Calculated properties

[HSE06] Al2SbAs (space group P-4m2, No. 115), Zn(Al) center, chemically ordered alloy (remark: spin-orbit coupling matters here, and is left out; may be too deep; not converged with the cell's size; not checked against measurements): (0/-) level relative to the valence band maximum = 0.29 eV, (0/-) level's depth below the conduction band minimum = 1.05 eV
[LAK with a full core hole on r2SCAN geometries] amorphous In-Ga-Zn oxide (In:Ga:Zn = 2:1:1), O atom (neighbours Zn at 1.96 Å (which has 4 O), In at 2.12 Å (6 O), In at 2.22 Å (6 O), In at 2.32 Å (5 O); 2.15 Å from the defect) at an O vacancy (charge 0; the missing O was bonded to 3 In and 1 Zn; nearest metals In at 1.8 Å, Zn at 2.1 Å, In at 2.3 Å, In at 2.3 Å and Ga at 3.3 Å) (remark: such values missed their lab check; a learned potential made the glass): ΔE_onset (O K-edge XAS, relative to the same atom without the defect) = -0.32 eV, ΔE_centroid (O K-edge XAS, relative to the same atom without the defect) = 0.05 eV
[r2SCAN+rVV10//rev-vdW-DF2] SiH3N(CH3)2* → N(CH3)2* + SiH3* on silicon-terminated tetragonal MoSi2(112) with 19.4 preadsorbed Mo/nm², cell cross-section 1.24 nm^2 (remark: the same calculation in rev-vdW-DF2 missed its lab check on clean surfaces' barriers; the barrier may be too high, as the path starts above the reactants' lowest state; the surface itself rearranges; the layer rearranges into a higher form than its reference, and a lower one may exist; it binds differently on the clean surface): TS energy shift, covered minus clean surface, gas-referenced = -1.82 eV
[HSE06] β-Ga2O3 (space group C2/m, No. 12), Te(O) center, charge +1, spin 1/2, on the O site with 3 Ga at a mean 1.91 Å, about Cs symmetry, nucleus: O with 3 Ga at 1.87 to 1.97 Å, 2.74 Å from the atom with the most spin, mean of 2 alike (remark: this charge is never the stable one): PAW-sphere p spin population of the atom = 0.078 electrons
[r2SCAN-D4//ωB97X-D3(BJ)] gas-phase reaction Ru(acac)2(CO) + SiH3NHSiH3 → RuH(N(SiH3)2)(acac)2(CO), second reactant: a molecular model of an imide bridge; surface modeled: silicon nitride; acac: acetylacetonate (remark: not checked against measurements; a species has a lower, rearranged form; the path may end in a higher isomer of the product): enthalpy change from reactants to products at 298 K = 64.4 kJ mol⁻¹
[binary-encounter-Bethe (BEB) theory on G0W0 levels//ωB97X-D3(BJ)] gaseous IrS, name: iridium monosulfide (remark: not checked against measurements): electron-impact total ionization cross section (TICS) at 70 eV = 11.1 Å², electron-impact total ionization cross section (TICS) at 100 eV = 10.5 Å², electron-impact total ionization cross section (TICS) at 200 eV = 8.10 Å², electron-impact total ionization cross section (TICS) at 500 eV = 4.68 Å², electron-impact total ionization cross section (TICS) at 1000 eV = 2.82 Å²
[HSE06 on r2SCAN geometries] amorphous In-Ga mixed oxide with a molar In-to-Ga ratio of 1:2, In atom (neighbours O at 2.05, 2.11, 2.13, 2.25 and 2.26 Å; nearest metal Ga at 3.01 Å; 5.11 Å from the defect) at an O vacancy with one H 3.7 Å away (charge 0; as H on metal; the missing O was bonded to 3 Ga; the metals nearest to the vacant site are Ga at 1.8 Å, Ga at 1.9 Å, In at 2.7 Å, Ga at 2.9 Å and Ga at 3.8 Å) (remark: not checked against measurements; a learned potential made the glass; this method's Ga and In couplings were 30 to 70% too small in two measured radicals; the isotropic part lacks core polarization; this form is never the stable one in HSE06): ¹¹⁵In Fermi contact hyperfine coupling = 67.4 MHz, ¹¹⁵In HFCC (smallest-magnitude principal component) = 66.0 MHz, middle eigenvalue of the In-115 hyperfine matrix (ordered by magnitude) = 66.2 MHz, principal hyperfine parameter A_ii of ¹¹⁵In (largest in magnitude) = 69.9 MHz
[r2SCAN+rVV10] Fe-substituted wurtzite AlN (4.17% cation-site substitution), zero external stress, single Al46Fe2N48 SQS cell, lowest-lying free (unconstrained) switching path found, 48-f.u. cell: volume per cation at the transition state = 21.27 Å³, axial ratio c/a of the saddle-point configuration = 1.616, theoretical VBM–CBM gap (at the transition state) = 2.06 eV
[r2SCAN+rVV10] amorphous SiOₓ with x = 1.5 (modelled as Si44O66), reaction Si-O + H2 → Si-H + H-O of one molecule with one Si-O bond, at one 1.6 Å bond picked as typical, with the attacked Si bonded to 4 O, and the leaving O to 2 Si at an angle of 156° to the bond (remark: the glass is a bond-switching model; the attacked bond doesn't fully break): change in zero-point energy on reaction (from the free molecule and the empty glass) = 0.25 eV
[HSE06-D3(BJ)//r2SCAN+rVV10] (111) surface of germanium with every outermost atom terminated by a single hydrogen atom, etch step (*Ge)SiH3 + HF(g) + H2O(g) → *GeH + H2O(g) + SiH3F(g) (HF breaking the last Si-Ge back bond, with H2O as the proton's relay), supercell cross-section 1.25 nm² (remark: not checked against measurements): energy of co-adsorption of both molecules prior to reaction (exothermic negative) = -0.65 eV, overall reaction energy (isolated reactants to isolated products) = -0.59 eV, E(adsorbed products) − E(separated reactants) = -1.08 eV, energy required to desorb both gaseous products = 0.49 eV
[DD-PBE0 on HSE06 geometries] wurtzite AlN, nearest-neighbor V(Al)–Hf(Al) pair, charge -1, spin 1/2, about C1 symmetry, nucleus: Al with 4 N at 1.88 to 1.90 Å, 4.6 Å from the atom with the most spin (remark: the isotropic part lacks core polarization): a_iso(²⁷Al) = 5.61 MHz, ²⁷Al dipolar hyperfine coupling b (A_∥ = a_iso + 2b) = 1.10 MHz
[TASK] C on Si's site near the interface of Al2O3 on 4H-SiC(0001), 0.6 Å into the 4H-SiC from interface 2, the C face, (000-1), of 4H-SiC against Al2O3, at a site bonded to 4 C (remark: one site in one model; includes a wider rearrangement of the stack; not converged with the cell's size; the same calculation in HSE06 missed its lab check): E(-1/-2) − E_V in terms of the 4H-SiC valence band edge = 2.70 eV